Simulation summary

Calculations on the aqueous cleavage of the Ge-Ge bond of GeH(GeH3)2-GeH3 (a cluster model of germanium) by HF2⁻ with NH4⁺ (3 further explicit waters, etchant at 1 mol/L, its parts already together, direct path with no adduct) with ωB97M-V/SMD//B3LYP-D4 (remark: this method missed its lab check; no saddle was found, so a constrained structure stands in for it) yield an electronic energy of the first transition state relative to the separated reactants (Ge-F forms and Ge-Ge breaks) of 111.3 kJ/mol. Calculations on the dissociation of adsorbed H₂O into adsorbed OH and H on O-precovered Rh(211) (7.5 O atoms per nm²) (simulation cell of 1.07 nm² in the surface plane) with rev-vdW-DF2 yield a breaking O-H bond distance at the TS of 1.50 Å, a modulus of the imaginary harmonic frequency of the transition structure on a rigid slab of 704 cm⁻¹, a transition-state net Bader charge of the adsorbate of -0.24 e and a zero-point energy correction to the forward activation energy of -0.20 eV. With HSE06-D3(BJ)//r2SCAN+rVV10, we obtain for the reaction NH2N(CH3)2(g) → NH2* + N(CH3)2* (dissociative adsorption; NH2 goes to the N rest atom and N(CH3)2 to the Al adatom) at an adatom and the nearest rest atom (bare Al and bare N) on AlN (0001̄) surface, 2×2, Al adatoms, otherwise adsorbate-free (1.00 nm² slab cell) (remark: r2SCAN+rVV10 missed its lab check on barriers; a state may be no true minimum) a barrier for the reverse reaction of 2.03 eV. With PBEsol (partly with r2SCAN force constants) + T-matrix and Boltzmann transport, we obtain for the Ar interstitial in C (space group #227) (with 1 × 10²⁰ cm⁻³ of charge-neutral defects) (remark: the same calculation in r2SCAN missed its lab check; from a small supercell, whose images affect the defect strongly) a mean phonon-defect scattering rate τ⁻¹ at a frequency of 4 THz of 0.84 ns⁻¹, a mean phonon-defect scattering rate τ⁻¹ at a frequency of 6 THz of 11 ns⁻¹, a mean phonon-defect scattering rate τ⁻¹ at a frequency of 8 THz of 200 ns⁻¹, a mean phonon-defect scattering rate τ⁻¹ at a frequency of 12 THz of 160 ns⁻¹, a mean phonon-defect scattering rate τ⁻¹ at a frequency of 16 THz of 140 ns⁻¹ and a mean phonon-defect scattering rate τ⁻¹ at a frequency of 24 THz of 140 ns⁻¹. Calculations on the aqueous cleavage of the Ge-Si bond of Ge(OH)2-Si on an edge of a ten-atom cage cut from silicon and capped with H, as on a (100) face, with Si elsewhere (a cluster model of SiGe) by HF2⁻ (3 extra explicit H2O, [etchant] = 1 M, associative pathway) with ωB97M-V/SMD//B3LYP-D4 (remark: this method missed its lab check; ωB97M-V's barriers for Ge and SiGe are far above those from measured etch rates) yield a gas-phase electronic contribution to the activation free energy at 25 °C of -39.7 kJ mol⁻¹, an implicit solvation contribution to the free energy barrier at 25 °C of 113.2 kJ mol⁻¹, a zero-point component ΔE_ZPE of the Gibbs activation energy at 25 °C of -9.7 kJ mol⁻¹, a thermal enthalpy part of the Gibbs energy barrier at 25 °C of -2.0 kJ mol⁻¹ and an activation entropy term −TΔS‡ at 25 °C of 60.6 kJ mol⁻¹. Calculations on the reaction Cu(P(CH3)3)(acac)* → Cu(P(CH3)3)* + acac* on Al-terminated θ-CuAl2(001) precovered with 8.2 O per nm² (1.83 nm² cell, acac: acetylacetonate) with r2SCAN+rVV10//rev-vdW-DF2 (remark: the same calculation in rev-vdW-DF2 missed its lab check on clean surfaces' barriers; the surface itself rearranges; the layer rearranges into a lower form than its reference; it may split as it lands; the layer has a lower arrangement that the search missed; the saddle has no imaginary mode on a rigid slab; counts from the reactant's rearranged layer; the search may have missed a lower arrangement of the layer; the saddle is mainly another motion than the bond's breaking) yield an activation energy (E_a) relative to the adsorbed reactant state of 0.14 eV. With TASK, we obtain for H_i near the interfaces of the Hf₀.₅Zr₀.₅O₂/SiO₂/Si(001) stack (interface 1: SiO₂/top Si(001) face, depth into amorphous SiO₂: 0.7 Å, bonded neighbors: 2 Si (charge +1), 1 Si (charge -1)) (remark: one site in one model; shallow levels aren't counted; its depth differs with its charge) a stable charge state at the Si VBM of 1 e and a stable charge q with the Fermi energy at the bottom of the Si conduction band of -1 e. With r2SCAN-D4//rev-vdW-DF2, we obtain for solid Os(tfac)2(CO)2 (hypothetical P1̄ molecular crystal with the packing of its Ru counterpart, primitive cell with Z = 2, disorder represented by an ordered model) (remark: the same calculation in rev-vdW-DF2 missed its lab check on differences between like compounds) an enthalpy change on sublimation at 298 K of 99.9 kJ mol⁻¹. With r2SCAN with semicore states, we obtain for an In atom (bonded to 5 O at 2.11 to 2.26 Å) in amorphous In-Ga-Zn-O (In:Ga:Zn = 2:3:1) (quenched structure 6, no defects) (remark: such values missed their lab check, which had only other elements; a learned potential made the glass; the sign means little, as η is near 1) a ¹¹⁵In NQCC (C_Q) of 179 MHz. Calculations on the reaction NH3* + O* → NH2* + OH* on Hf/N-terminated HfN(100) with RPBE//rev-vdW-DF2 (remark: not checked against measurements) yield a ΔE_r (each adsorbed species calculated separately) of -0.45 eV. With r2SCAN on r2SCAN+rVV10 geometries, we obtain for the reaction Si-N + HCl → Si-Cl + H-N of one molecule with one Si-N bond in amorphous silicon nitride with excess silicon and 13 at.% incorporated H (SiN:H, simulated as Si₅₂N₅₆H₁₆) (at one 1.73 Å bond picked as typical, with the attacked Si bonded to 1 H, 2 N and 1 Si, and the leaving N to 3 Si at angles of 108° and 127° to the bond) (remark: not checked against measurements; the glass is a bond-switching model) an energy of the pre-reaction complex relative to the gas-phase molecule and the bare glass of -0.12 eV. Calculations on a Cu–Mg defect pair (Cu_Zn–Mg_Zn) in wurtzite ZnO (space group #186) (charge +1, spin 1, about C1 symmetry, nucleus: O with 1 Cu at 1.90 Å and 3 Zn at 2.04 to 2.05 Å, 1.9 Å from the atom with the most spin) with hybrid DFT (HSE06) yield a smallest-magnitude principal value of the ¹⁷O hyperfine tensor of 0.08 MHz, a principal component of A(¹⁷O) with the second-largest magnitude of -4.84 MHz, a largest-magnitude principal value of the ¹⁷O hyperfine tensor of -65.5 MHz and a core contribution to the ¹⁷O Fermi contact term of 19.7 MHz. With DFT-PBEsol, we obtain for Ca/W co-doped orthorhombic Pbcn HfO₂ with 3.12% Ca and 3.12% W on the cation sites (zero pressure, one Hf₃₀CaWO₆₄ SQS) (remark: not checked against measurements) an energy relative to the polar orthorhombic Pca2_1 phase of 51.1 meV per formula unit. With r2SCAN with semicore states, we obtain for an O atom (bonded to 2 Ga and 1 Zn at 1.83 to 1.98 Å) in amorphous In-Ga-Zn-O (In:Ga:Zn = 1:2:1) (quenched structure 8, no defects) (remark: such values missed their lab check; a learned potential made the glass; the sign means little, as η is near 1) a NQCC C_Q for ¹⁷O of -5.44 MHz. With DD-PBE0 on HSE06 geometries, we obtain for N on O's site next to interstitial Cu in α-Al2O3 (space group R-3c) (charge -1, spin 1/2, about C1 symmetry, nucleus: O with 4 Al at 1.85 to 2.00 Å, 1.9 Å from the atom with the most spin) (remark: this charge is never the stable one) an a_iso(¹⁷O) of -32.4 MHz, an electron–nuclear dipolar coupling constant T for ¹⁷O (A∥ = A_iso + 2T) of -2.53 MHz, an oxygen-17 quadrupole coupling constant (QCC) of 2.49 MHz and an atomic spin population (Voronoi partitioning) of 0.018 electrons. Calculations on WSe₂ (space group #194) (2H polytype, pure shear stress on the (0001) plane in the [11̄00] direction) with r2SCAN+rVV10 yield a gap between the layers (at 0% shear strain) of 3.254 Å, a gap between the layers (at 1.4% shear strain) of 3.256 Å, a gap between the layers (at 2.4% shear strain) of 3.264 Å, a gap between the layers (at 3% shear strain) of 3.270 Å, a gap between the layers (at 3.5% shear strain) of 3.272 Å and a gap between the layers (at 4.4% shear strain) of 3.289 Å. With r2SCAN+rVV10, we obtain for a free-standing (100) film of 6 cation layers cut from cubic (Fm-3m) ZrO2 (with 2 H2O taken up on each face per 26 Å² cell) (remark: not checked against measurements; the film left that phase as it relaxed, and what it became depends on the search; sensitive to the arrangement of H) an effective coordination number (ECN) in cation layer 1, counting from the face with higher E_vac of 7.9, an effective coordination number (ECN) in cation layer 2, counting from the face with higher E_vac of 6.6, an effective coordination number (ECN) in cation layer 3, counting from the face with higher E_vac of 7.2, an effective coordination number (ECN) in cation layer 4, counting from the face with higher E_vac of 7.3, an effective coordination number (ECN) in cation layer 5, counting from the face with higher E_vac of 6.5 and an effective coordination number (ECN) in cation layer 6, counting from the face with higher E_vac of 7.9. With DFT-PBEsol, we obtain for the band of the antisymmetric Mo-Cl stretch of Cl bonded to Cu and Mo (one mode per cell) at the reacting site after the step MoO2Cl2 → MoOCl2* + O* on Cu(111) (clean) (lateral cell size 0.9 nm²) (remark: the product may have lower forms) a bond length averaged over the stretching bonds of 2.297 Å. Calculations on the first transition state in the wet etching of SiO₂ by F⁻(aq), modeled as Si-O bond breaking in the Si(OSiH₃)(OH)₂-OSiH₃ cluster (2 further explicit waters, etchant at 1 mol/L, associative path; at this point: Si-F forms) with B3LYP-D4/C-PCM yield a length of the Si–O bond to the leaving group of 1.653 Å, an imaginary frequency magnitude of 133 cm⁻¹, a Si···F distance for the bond being formed of 2.124 Å and an angle θ between the incipient bond and the bond to the leaving group (LG) of 83 degrees. Calculations on the K interstitial in FeSi-type RuSi with DD-RSH-CAM (remark: an unsure finite-size correction; the carriers may be the host's own; a lower state may be missing; the guest may have taken a host atom's site; spin-orbit coupling matters here, and is left out; this method missed its lab check) yield a (+1/0) level relative to the valence band maximum of 0.12 eV and a (+1/0) level's depth below the conduction band minimum of 0.35 eV. With r2SCAN on r2SCAN+rVV10 geometries, we obtain for a Ga atom (in C2H7GaN; bonded to N and C, and to 2 O of the surface) of the adsorbed product of the step O-GaEt2* + NH3 → O-GaEt(NH2)* + C2H6 (earlier: GaEt3 binds at O-H and loses Et as C2H6) on α-cristobalite SiO₂(101) surface with 4.9 single silanol groups per nm² (coverage = 0.61/nm2) (remark: the product may have lower forms) a net Bader charge of the gallium atom in the ground state of 1.60 e, a final-state Bader charge of Ga, including the core-hole charge of 1.93 e and an adsorbate Bader electron gain in the core-hole state (overstates charge transfer) of 0.25. With r2SCAN ΔSCF, we obtain for a Hf–Si defect pair (Hf_Al–Si_Al) in rhombohedral perovskite LaAlO₃ (charge +2, atom: Si with 6 O at 1.78 to 1.82 Å, part of the defect) (remark: such values missed their lab check; the frozen core may make Si's shifts 10 to 20% too large) a Si 2p XPS chemical shift vs. Si on the Al site (q = +1) of 0.08 eV, an initial-state component of the Si 2p XPS chemical shift, referenced to silicon substituting for aluminum in the +1 charge state of 0.06 eV and a final-state screening term in ΔE_B(Si 2p) relative to Si_Al(q = +1) of 0.02 eV. With rev-vdW-DF2, we obtain for an ordered monolayer of C6H6O (R-OH → RO* + H*, R = phenyl, H* on a surface anion) on bare (101) surface of anatase TiO₂ (molecules packed at 3.45 per nm², 2 to a cell) (remark: this kind of calculation missed its lab check; such changes were mostly too negative) a ΔΦ (vacuum level shift, no band bending) of -1.16 eV. Calculations on the Pt interstitial in zinc-blende AlP (space group #216) with r2SCAN with HSE06 band edges (remark: a lower state may be missing; a charge may not be stable) yield a q_max (stable charge states) of 2 e. Calculations on interstitial W in BiSbTe3 (space group P2/m) (an ordered alloy) with hybrid DFT (HSE06) (remark: an unsure finite-size correction; a lower state may be missing; spin-orbit coupling matters here, and is left out; less sure for a partly filled d or f shell; this method missed its lab check) yield a (+3/+2) level relative to the valence band maximum of 0.40 eV, a (+3/+2) level's depth below the conduction band minimum of 0.24 eV, a (+2/0) level relative to the valence band maximum of 0.46 eV and a (+2/0) level's depth below the conduction band minimum of 0.18 eV. With r2SCAN+rVV10, we obtain for ethyl mercaptan adsorbed on a bare NiO(100) surface (adsorbed without dissociation, 0.73/nm²) (remark: no Hubbard U) an adsorbate net charge from Bader analysis of 0.10 e, a VL shift upon adsorption of -0.48 eV and an absolute net spin population of the adsorbate from Hirshfeld analysis of 0.08 μ_B. Calculations on gaseous Hf(NCO) (name: (isocyanato)hafnium) with binary-encounter-Bethe (BEB) theory on Hartree-Fock orbitals with an ωB97M-V threshold (remark: not checked against measurements; its ionization threshold is unsure) yield a total ionization cross section at an incident electron energy of 8 eV of 0.513 Å², a total ionization cross section at an incident electron energy of 10 eV of 1.74 Å², a total ionization cross section at an incident electron energy of 12 eV of 2.74 Å² and a total ionization cross section at an incident electron energy of 15 eV of 4.19 Å². Calculations on an O atom (bonded to 2 Ga and 1 Zn at 1.81 to 2.08 Å) in amorphous gallium zinc oxide with an atomic Ga:Zn ratio of 1:1 (quenched structure 5, no defects) with LAK on r2SCAN geometries (remark: such values missed their lab check; a learned potential made the glass) yield a NQCC C_Q for ¹⁷O of 5.02 MHz. Calculations on an In–Fe defect pair (In_Si–Feᵢ) in diamond cubic Si (total magnetic moment 4 μB for q = +1 and 3 μB for q = 0) with hybrid DFT (HSE06) (remark: from an extrapolated curve; such barriers missed their lab check, and real ones can be far lower) yield a hole capture barrier E_b (classical, CCD, initial charge state q = 0) of 0.03 eV. With HSE06-D3(BJ) on r2SCAN+rVV10 geometries, we obtain for a single helium atom on a suspended single-layer 1H-MoTe₂ membrane with one tellurium atom missing from its upper side (in its physisorption potential well on the upper side) a calculated E_g at Γ (62-atom periodic sheet) of 1.37 eV. With LAK on r2SCAN geometries, we obtain for a Zn atom (bonded to 4 O; 2.42 Å from the defect) at two interstitial H from a split H2 (charge 0; as one H on metal and a hydroxyl; the metals nearest to either H are Zn at 1.6 Å, Zn at 2.4 Å, In at 2.5 Å, Zn at 2.6 Å and In at 2.7 Å) in amorphous indium zinc oxide with an atomic In:Zn ratio of 2:1 (remark: such values missed their lab check; a learned potential made the glass) a ⁶⁷Zn C_Q of -13.6 MHz. With HSE06 ΔSCF on r2SCAN geometries, we obtain for an O atom (neighbours Ga at 1.86 Å (which has 4 O), Ga at 1.87 Å (4 O), Ga at 1.88 Å (4 O); 3.59 Å from the defect) at an O vacancy holding one H (charge +1; as H on metal; the missing O was bonded to 2 Ga and 1 Zn; nearest metals Zn at 1.7 Å, Ga at 1.8 Å, Ga at 3.1 Å, Ga at 3.3 Å and Ga at 3.3 Å) in amorphous gallium zinc oxide with an atomic Ga:Zn ratio of 2:1 (remark: not checked against measurements; a learned potential made the glass; without the cell's charged background, about 0.2 eV higher per unit of positive charge) a ΔE_B(O 1s) with respect to the pristine-film O average of 0.90 eV.